Calculated properties

| formula | space group | theory | remark | highest Γ-point phonon frequency [cm⁻¹] |
|---|---|---|---|---|
| Hg4ZnSe2Te3 | Imm2 | SOGGA | without LO-TO splitting | 183 |